Simulation summary

Formula	Case	Method	Remark	Result
perovskite-type GdScO3	(001) layer biaxially strained by -2%, P21/m space group	r2SCAN+rVV10	not checked against measurements	effective coordination number of Sc 6; largest displacement of Sc from its ideal site 0.00 Å; largest displacement of O from its ideal site 0.74 Å
(Sc, Ta) co-doped monoclinic HfO2 (P21/c) with 6.25% Sc and 6.25% Ta on the cation sites	fully relaxed Hf28Sc2Ta2O64 supercell, one special quasi-random structure	r2SCAN+rVV10	-	effective coordination number of Sc 6.5; mean bond length of Sc 2.143 Å; effective coordination number of Hf 6.7; mean bond length of Hf 2.124 Å; effective coordination number of Ta 6.6; mean bond length of Ta 2.043 Å
antipolar orthorhombic HfO2 (Pbca) with 3.12% of the cations replaced by Sc and 1.56% of the anions by F	fully relaxed Hf31ScO63F supercell, one special quasi-random structure	r2SCAN+rVV10	-	effective coordination number of Sc 7.0; mean bond length of Sc 2.149 Å; effective coordination number of Hf 6.8; mean bond length of Hf 2.133 Å; effective coordination number of O 3.5; mean bond length of O 2.131 Å
GaN in the flat-layer P6_3/mmc-type hexagonal structure (planarity imposed), 58.3% of cation sites occupied by Sc	fully relaxed Sc28Ga20N48 supercell, one special quasi-random structure	r2SCAN+rVV10	-	effective coordination number of Sc 4.8; mean bond length of Sc 2.141 Å; effective coordination number of Ga 4.3; mean bond length of Ga 2.033 Å; effective coordination number of N 4.5; mean bond length of N 2.094 Å
monoclinic (P21/c) Hf0.5Zr0.5O2 with Sc on 6.25% of the cation sites and compensating vacancies on 1.56% of the O sites	clamped to the polar phase's (111) plane at 0% biaxial strain, in its own lowest orientation, one quasi-random Hf15Zr15Sc2O63 cell	r2SCAN+rVV10	the monoclinic phase is strongly distorted	effective coordination number of Sc 5.7; mean bond length of Sc 2.122 Å; effective coordination number of Hf 6.2; mean bond length of Hf 2.113 Å; effective coordination number of Zr 6.2; mean bond length of Zr 2.131 Å
wurtzite GaN doped with Sc (50% of all cation sites), with the dopants filling adjacent c-planes in sequence	Ga24Sc24N48 supercell, cell shape and volume relaxed to zero stress	r2SCAN+rVV10	-	effective coordination number of Sc 4.0; mean bond length of Sc 2.059 Å; effective coordination number of Ga 4.0; mean bond length of Ga 1.990 Å; effective coordination number of N 4.0; mean bond length of N 2.023 Å
perovskite-type LaScO3	(001) layer biaxially strained by -2%, P21/m space group	r2SCAN+rVV10	not checked against measurements	effective coordination number of Sc 6; largest displacement of Sc from its ideal site 0.00 Å; largest displacement of O from its ideal site 0.59 Å
tetragonal (P42/nmc) Hf0.5Zr0.5O2 with Al on 3.12% of the cation sites, Sc on 3.12% of the cation sites and compensating vacancies on 1.56% of the O sites	stress-free, one quasi-random Hf15Zr15AlScO63 cell	r2SCAN+rVV10	the tetragonal cell is distorted, and is tetragonal only on average	effective coordination number of Sc 6.6; mean bond length of Sc 2.161 Å; effective coordination number of O 3.3; mean bond length of O 2.126 Å
Sc/F co-substituted tetragonal Hf0.5Zr0.5O2 of space group P42/nmc, with Sc on 6.25% of cation sites and F on 3.12% of anion sites	fully relaxed Hf15Zr15Sc2O62F2 supercell, one special quasi-random structure	r2SCAN+rVV10	-	effective coordination number of Sc 6.1; mean bond length of Sc 2.115 Å; effective coordination number of Hf 6.4; mean bond length of Hf 2.130 Å; effective coordination number of Zr 6.8; mean bond length of Zr 2.156 Å
polar Pca2₁ phase of Hf0.5Zr0.5O2 with 6.25 cat.% Sc and 3.12 cat.% W	fully relaxed Zr15Hf14Sc2WO64 supercell, one special quasi-random structure	r2SCAN+rVV10	-	effective coordination number of Sc 6.5; mean bond length of Sc 2.149 Å; effective coordination number of Hf 6.7; mean bond length of Hf 2.130 Å; effective coordination number of Zr 6.7; mean bond length of Zr 2.143 Å
tetragonal (P42/nmc) Hf0.5Zr0.5O2 with Sc on 6.25% of the cation sites and Ta on 6.25% of the cation sites	stress-free, one quasi-random Hf14Zr14Sc2Ta2O64 cell	r2SCAN+rVV10	-	effective coordination number of Sc 6.3; mean bond length of Sc 2.154 Å; effective coordination number of Hf 6.5; mean bond length of Hf 2.131 Å; effective coordination number of Zr 6.7; mean bond length of Zr 2.151 Å
Sc-doped wurtzite GaN with Sc on 66.7% of cation sites	fully relaxed Sc32Ga16N48 supercell, one special quasi-random structure	r2SCAN+rVV10	-	effective coordination number of Sc 4.6; mean bond length of Sc 2.139 Å; effective coordination number of Ga 4.0; mean bond length of Ga 1.990 Å; effective coordination number of N 4.2; mean bond length of N 2.082 Å
monoclinic (P21/c) ZrO2 with Sc on 6.25% of the cation sites and compensating vacancies on 1.56% of the O sites	clamped to the polar phase's (001) plane at +3% biaxial strain, in its own lowest orientation, one quasi-random Zr30Sc2O63 cell	r2SCAN+rVV10	-	effective coordination number of Sc 6.1; mean bond length of Sc 2.134 Å; effective coordination number of Zr 6.6; mean bond length of Zr 2.143 Å; effective coordination number of O 3.4; mean bond length of O 2.145 Å
wurtzite AlN doped with Sc (25% of all cation sites), with the dopants filling adjacent c-planes in sequence	Al36Sc12N48 supercell, cell shape and volume relaxed to zero stress	r2SCAN+rVV10	-	effective coordination number of Sc 3.9; mean bond length of Sc 2.024 Å; effective coordination number of Al 4.0; mean bond length of Al 1.915 Å; effective coordination number of N 3.9; mean bond length of N 1.937 Å
monoclinic (P21/c) Hf0.5Zr0.5O2 with Sc on 18.8% of the cation sites and compensating vacancies on 4.69% of the O sites	stress-free, one quasi-random Hf13Zr13Sc6O61 cell	r2SCAN+rVV10	-	effective coordination number of Sc 6.1; mean bond length of Sc 2.119 Å; effective coordination number of Hf 6.5; mean bond length of Hf 2.116 Å; effective coordination number of Zr 6.5; mean bond length of Zr 2.135 Å
antipolar Pbca-ZrO2 with 12.5% of the host cations replaced by scandium and 12.5% by niobium	fully relaxed Zr24Sc4Nb4O64 supercell, one special quasi-random structure	r2SCAN+rVV10	-	effective coordination number of Sc 6.8; mean bond length of Sc 2.162 Å; effective coordination number of Zr 6.8; mean bond length of Zr 2.144 Å; effective coordination number of Nb 6.6; mean bond length of Nb 2.047 Å